First-principles data

- pair of neutral F and Mg atoms in vacuum, lowest unrestricted SCF solution located: scalar-relativistic ωB97M-V (remark: unlike r2SCAN's) net number of unpaired spins (0.1 Å apart) 1, net number of unpaired spins (0.3 Å apart) 1, net number of unpaired spins (0.35 Å apart) 1, net number of unpaired spins (0.4 Å apart) 1
- pair of neutral Kr and Nb atoms in vacuum, lowest unrestricted SCF solution located: scalar-relativistic ωB97M-V (remark: unlike r2SCAN's) net number of unpaired spins (0.6 Å apart) 1, net number of unpaired spins (0.7 Å apart) 1, net number of unpaired spins (1.6 Å apart) 3, net number of unpaired spins (1.8 Å apart) 3
- pair of neutral Cl and V atoms in vacuum, lowest unrestricted SCF solution located: scalar-relativistic PBE0 (remark: unlike r2SCAN's) net number of unpaired spins (1.1 Å apart) 4, net number of unpaired spins (1.2 Å apart) 2, net number of unpaired spins (1.3 Å apart) 2, net number of unpaired spins (1.4 Å apart) 2, net number of unpaired spins (1.5 Å apart) 2
- pair of neutral K and W atoms in vacuum, lowest unrestricted SCF solution located: scalar-relativistic r2SCAN net number of unpaired spins (2.2 Å apart) 5, net number of unpaired spins (2.4 Å apart) 5, net number of unpaired spins (2.6 Å apart) 5, net number of unpaired spins (2.8 Å apart) 5
- isolated atom of hydrogen, energetically lowest solution found without spin restriction: scalar-relativistic r2SCAN net number of unpaired spins 1, highest occupied orbital energy -8.03 eV
- pair of neutral Mg and Ag atoms in vacuum, lowest unrestricted SCF solution located: scalar-relativistic MP2 (remark: unlike r2SCAN's) net number of unpaired spins (0.7 Å apart) 3, net number of unpaired spins (1 Å apart) 3
- an isolated pair of neutral Mg and Ca atoms, lowest electronic state found, spin-unrestricted: scalar-relativistic r2SCAN net number of unpaired spins (0.125 Å apart) 2, net number of unpaired spins (0.15 Å apart) 2, net number of unpaired spins (0.25 Å apart) 0.00, net number of unpaired spins (0.3 Å apart) 0.00, net number of unpaired spins (0.35 Å apart) 0.00, net number of unpaired spins (0.4 Å apart) 0.00
- pair of neutral Cl and Ag atoms in vacuum, lowest unrestricted SCF solution located: scalar-relativistic r2SCAN net number of unpaired spins (0.6 Å apart) 0.00, net number of unpaired spins (0.7 Å apart) 0.00, net number of unpaired spins (0.8 Å apart) 0.00, net number of unpaired spins (0.9 Å apart) 0.00, net number of unpaired spins (1 Å apart) 0.00, net number of unpaired spins (1.1 Å apart) 0.00
- pair of neutral Ca and Te atoms in vacuum, lowest unrestricted SCF solution located: scalar-relativistic CCSD(T) (remark: unlike r2SCAN's) net number of unpaired spins (0.35 Å apart) 0.00, net number of unpaired spins (1.3 Å apart) 0.00, net number of unpaired spins (1.4 Å apart) 0.00
- an isolated pair of neutral Pb and Bi atoms, lowest electronic state found, spin-unrestricted: scalar-relativistic Hartree-Fock (remark: unlike r2SCAN's) net number of unpaired spins (0.9 Å apart) 3
- pair of neutral Cl and Ru atoms in vacuum, lowest unrestricted SCF solution located: scalar-relativistic r2SCAN (remark: spin-contaminated, so the true ground state's may differ) net number of unpaired spins (0.3 Å apart) 3, net number of unpaired spins (0.35 Å apart) 1
- pair of neutral Pd and Xe atoms in vacuum, lowest unrestricted SCF solution located: scalar-relativistic CCSD(T) (remark: unlike r2SCAN's) net number of unpaired spins (0.7 Å apart) 2
- pair of neutral Ca and Br atoms in vacuum, lowest unrestricted SCF solution located: scalar-relativistic Hartree-Fock (remark: unlike r2SCAN's) net number of unpaired spins (0.9 Å apart) 3, net number of unpaired spins (1.2 Å apart) 3
- pair of neutral I and Ba atoms in vacuum, lowest unrestricted SCF solution located: scalar-relativistic r2SCAN net number of unpaired spins (0.35 Å apart) 3, net number of unpaired spins (0.4 Å apart) 1, net number of unpaired spins (0.45 Å apart) 1, net number of unpaired spins (0.5 Å apart) 1, net number of unpaired spins (0.6 Å apart) 3, net number of unpaired spins (0.7 Å apart) 1
- an isolated pair of neutral Cl and La atoms, lowest electronic state found, spin-unrestricted: scalar-relativistic r2SCAN net number of unpaired spins (0.25 Å apart) 2, net number of unpaired spins (0.35 Å apart) 2, net number of unpaired spins (0.4 Å apart) 2, net number of unpaired spins (0.45 Å apart) 0.00, net number of unpaired spins (0.5 Å apart) 0.00, net number of unpaired spins (0.6 Å apart) 0.00
- pair of neutral Br and Te atoms in vacuum, lowest unrestricted SCF solution located: scalar-relativistic LDA (remark: unlike r2SCAN's) net number of unpaired spins (0.7 Å apart) 1
- pair of neutral Mn and Nb atoms in vacuum, lowest unrestricted SCF solution located: scalar-relativistic MP2 (remark: less sure, as one determinant describes the pair poorly; unlike r2SCAN's) net number of unpaired spins (1.6 Å apart) 2
- pair of neutral B and F atoms in vacuum, lowest unrestricted SCF solution located: scalar-relativistic r2SCAN net number of unpaired spins (0.25 Å apart) 2, net number of unpaired spins (0.3 Å apart) 2, net number of unpaired spins (0.35 Å apart) 2, net number of unpaired spins (0.45 Å apart) 0.00, net number of unpaired spins (0.5 Å apart) 0.00, net number of unpaired spins (0.6 Å apart) 0.00
- pair of neutral Na and Rb atoms in vacuum, lowest unrestricted SCF solution located: scalar-relativistic r2SCAN net number of unpaired spins (1.8 Å apart) 0.00, net number of unpaired spins (2 Å apart) 0.00, net number of unpaired spins (2.2 Å apart) 0.00, net number of unpaired spins (2.4 Å apart) 0.00, net number of unpaired spins (2.6 Å apart) 0.00, net number of unpaired spins (2.8 Å apart) 0.00
- an isolated pair of neutral Li and Zn atoms, lowest electronic state found, spin-unrestricted: scalar-relativistic r2SCAN net number of unpaired spins (2.2 Å apart) 1, net number of unpaired spins (2.4 Å apart) 1, net number of unpaired spins (2.6 Å apart) 1
- pair of neutral Sr and Hf atoms in vacuum, lowest unrestricted SCF solution located: scalar-relativistic r2SCAN net number of unpaired spins (0.8 Å apart) 2, net number of unpaired spins (0.9 Å apart) 2, net number of unpaired spins (1 Å apart) 0.00, net number of unpaired spins (1.1 Å apart) 0.00, net number of unpaired spins (1.2 Å apart) 2, net number of unpaired spins (1.3 Å apart) 4
- pair of neutral Al and Se atoms in vacuum, lowest unrestricted SCF solution located: scalar-relativistic Hartree-Fock (remark: unlike r2SCAN's) net number of unpaired spins (0.35 Å apart) 1
- pair of neutral Te and Re atoms in vacuum, lowest unrestricted SCF solution located: scalar-relativistic r2SCAN net number of unpaired spins (1.8 Å apart) 1, net number of unpaired spins (2 Å apart) 5, net number of unpaired spins (2.2 Å apart) 5, net number of unpaired spins (2.4 Å apart) 5
- pair of neutral Rb and Ru atoms in vacuum, lowest unrestricted SCF solution located: scalar-relativistic r2SCAN net number of unpaired spins (2.4 Å apart) 3, net number of unpaired spins (2.6 Å apart) 3
- pair of neutral Ne and Cs atoms in vacuum, lowest unrestricted SCF solution located: scalar-relativistic r2SCAN net number of unpaired spins (1.3 Å apart) 1, net number of unpaired spins (1.4 Å apart) 1, net number of unpaired spins (1.5 Å apart) 1, net number of unpaired spins (1.6 Å apart) 1, net number of unpaired spins (1.8 Å apart) 1, net number of unpaired spins (2 Å apart) 1
- pair of neutral Ag and Bi atoms in vacuum, lowest unrestricted SCF solution located: scalar-relativistic r2SCAN net number of unpaired spins (0.9 Å apart) 0.00, net number of unpaired spins (1 Å apart) 0.00, net number of unpaired spins (1.1 Å apart) 0.00, net number of unpaired spins (1.2 Å apart) 0.00, net number of unpaired spins (1.3 Å apart) 2, net number of unpaired spins (1.4 Å apart) 2
- pair of neutral B and Y atoms in vacuum, lowest unrestricted SCF solution located: scalar-relativistic CCSD(T) (remark: unlike r2SCAN's) net number of unpaired spins (0.35 Å apart) 0.00, net number of unpaired spins (1.8 Å apart) 0.00
- system of two uncharged Os atoms in free space, lowest unrestricted SCF solution located: scalar-relativistic r2SCAN net number of unpaired spins (1.6 Å apart) 2, net number of unpaired spins (1.8 Å apart) 2, net number of unpaired spins (2 Å apart) 4
- an isolated pair of neutral B and C atoms, lowest electronic state found, spin-unrestricted: scalar-relativistic r2SCAN net number of unpaired spins (0.6 Å apart) 1, net number of unpaired spins (0.7 Å apart) 1, net number of unpaired spins (0.8 Å apart) 1, net number of unpaired spins (0.9 Å apart) 1, net number of unpaired spins (1 Å apart) 3, net number of unpaired spins (1.1 Å apart) 3
- pair of neutral Mn and Pd atoms in vacuum, lowest unrestricted SCF solution located: scalar-relativistic r2SCAN (remark: spin-contaminated, so the true ground state's may differ) net number of unpaired spins (1 Å apart) 1
- pair of neutral Ar and Sc atoms in vacuum, lowest unrestricted SCF solution located: scalar-relativistic MP2 (remark: unlike r2SCAN's) net number of unpaired spins (0.7 Å apart) 1, net number of unpaired spins (1 Å apart) 3
- pair of neutral Cl and Sc atoms in vacuum, lowest unrestricted SCF solution located: scalar-relativistic r2SCAN net number of unpaired spins (0.25 Å apart) 0.00, net number of unpaired spins (0.3 Å apart) 2, net number of unpaired spins (0.35 Å apart) 0.00, net number of unpaired spins (0.4 Å apart) 0.00, net number of unpaired spins (0.45 Å apart) 0.00, net number of unpaired spins (0.5 Å apart) 4